| compound | case | theory | result |
|---|---|---|---|
| gaseous BMe2(acac) | acac: acetylacetonato | PBE0-D3(BJ) | shortest B-C distance, centre to ligand 1.590 Å; maximum B-C distance between the central atom and its ligands 1.600 Å; r(B-O) between the central atom and the ligand 1.551 Å; q(B) of the central atom, IAO 0.42 e; QTAIM atomic charge q(B) at the central atom 2.12 e |
| gaseous B(allyl)Cl2 | - | PBE0-D3(BJ) | shortest B-C distance, centre to ligand 1.562 Å; maximum B-C distance between the central atom and its ligands 3.657 Å; r(B-Cl) between the central atom and the ligand 1.746 Å; q(B) of the central atom, IAO 0.24 e; QTAIM atomic charge q(B) at the central atom 2.02 e |